WS2 (space group P63/mmc), sheet, 1 layer by PBE+D3(BJ) => energy of cleavage 0.6 J m-2
monoclinic NbWO4 (space group Cm), sheet, 2 layers by PBE+D3(BJ) => energy of cleavage 0.5 J m-2